DFT results

Crystal	System	Functional	Remark	Mean surface M–(μ_1-NH3) distance [Å]	Mean Bader charge of surface μ_1-NH3 [e]	Average metal–oxygen bond distance for surface O bonded to 2 cations [Å]	Mean Bader charge qB of μ_2-O at the surface [e]	Average metal–oxygen bond distance for surface O bonded to 3 cations [Å]	Mean Bader charge qB of μ_3-O at the surface [e]
free-standing α-Al2O3(11-20) thin film (corundum, R-3c, 6 cation layers)	indexed on a 4.8 × 4.8 × 13.0 Å cell, with 1 NH3 taken up on each face per 36 Å² cell	r²SCAN+rVV10	not checked against measurements	1.96	-0.01	1.76	-1.61	1.86	-1.65